[revTPSS] Y12Cu5In (Immm): ρ = 5.48 g/cm³, density of states at the Fermi energy = 0.85 per eV per atom
[r2SCAN+rVV10] Zn2BeO3 (Cmc21): ρ = 5.33 g/cm³, energy relative to the most stable decomposition products = 17 meV atom⁻¹, cohesive energy of the solid = 4.73 eV atom⁻¹
[DFT (r2SCAN)] KScO2 (R-3m): ρ = 3.53 g/cm³, energy relative to the most stable decomposition products = -108 meV atom⁻¹, cohesive energy of the solid = 5.66 eV atom⁻¹; vs measured: density = 3.46 g/cm³ (α-NaFeO2 type, powder)
[DFT (r2SCAN)] fluorite ceria: ρ = 7.11 g/cm³, energy relative to the most stable decomposition products = -129 meV atom⁻¹, cohesive energy of the solid = 6.94 eV atom⁻¹; vs measured: density = 7.1 g/cm³
[DFT (r2SCAN)] Ti3N2 (Immm): ρ = 5.03 g/cm³, cohesive energy of the solid = 6.40 eV atom⁻¹, density of states at the Fermi energy = 0.462 per eV per atom
[r2SCAN+rVV10] Sc3Cu4Si4 (Immm): ρ = 5.12 g/cm³, energy relative to the most stable decomposition products = -35 meV atom⁻¹, cohesive energy of the solid = 5.07 eV atom⁻¹, density of states at the Fermi energy = 0.20 per eV per atom
[DFT (r2SCAN)] Mg2Ag (I4/mmm): ρ = 4.50 g/cm³, energy relative to the most stable decomposition products = 10 meV atom⁻¹, cohesive energy of the solid = 2.25 eV atom⁻¹, density of states at the Fermi energy = 0.25 per eV per atom
[r2SCAN+rVV10] GdZnSi3 (Cmmm): ρ = 5.59 g/cm³, energy relative to the most stable decomposition products = 214 meV atom⁻¹, cohesive energy of the solid = 4.31 eV atom⁻¹, density of states at the Fermi energy = 0.37 per eV per atom
[DFT (r2SCAN)] HfNi12Zn3 (P4/mmm): ρ = 9.80 g/cm³, energy relative to the most stable decomposition products = 23 meV atom⁻¹, cohesive energy of the solid = 4.36 eV atom⁻¹, density of states at the Fermi energy = 0.63 per eV per atom
[r2SCAN+rVV10] LiCuAl2Te4 (I-4): ρ = 4.69 g/cm³, energy relative to the most stable decomposition products = 10 meV atom⁻¹, cohesive energy of the solid = 3.51 eV atom⁻¹
[r2SCAN+rVV10] zinc-blende GaSb (F-43m): ρ = 5.59 g/cm³, energy relative to the most stable decomposition products = -206 meV atom⁻¹, cohesive energy of the solid = 3.12 eV atom⁻¹; vs measured: density = 5610 kg/m³ (zincblende, 298 K), cohesive energy = 2.99 eV per atom (enthalpy of atomisation)
[DFT (r2SCAN)] Fe5Ga2Si (P4/mmm): ρ = 7.67 g/cm³, energy relative to the most stable decomposition products = 138 meV atom⁻¹, cohesive energy of the solid = 4.24 eV atom⁻¹, density of states at the Fermi energy = 0.70 per eV per atom
[DFT (r2SCAN)] Ta2CuGa3 (P63/mmc): ρ = 12.01 g/cm³, energy relative to the most stable decomposition products = -28 meV atom⁻¹, cohesive energy of the solid = 5.00 eV atom⁻¹, density of states at the Fermi energy = 0.17 per eV per atom
[DFT (r2SCAN)] Zn3Ta2O8 (C2/c): ρ = 7.14 g/cm³, energy relative to the most stable decomposition products = 0 meV atom⁻¹, cohesive energy of the solid = 5.72 eV atom⁻¹
[r2SCAN+rVV10] Cu2MgSnTe4 (I-42m): ρ = 5.48 g/cm³, energy relative to the most stable decomposition products = 28 meV atom⁻¹, cohesive energy of the solid = 3.28 eV atom⁻¹
[r2SCAN+U] SnVO4 (P-421m): ρ = 5.92 g/cm³, energy relative to the most stable decomposition products = 24 meV atom⁻¹